Simulation summary

With r²SCAN on HSE06 geometries, we obtain for B on Si's site next to S on Si's site in diamond cubic Si (space group Fd-3m) (charge 0, spin 1/2, about C3v symmetry, nucleus: Si with 4 Si at 2.35 to 2.38 Å, 3.79 Å from the atom with the most spin, mean of 6 alike) (remark: probably depends on the cell's size) a spin-up minus spin-down electron count in the atom's Voronoi cell of 0.012 electrons.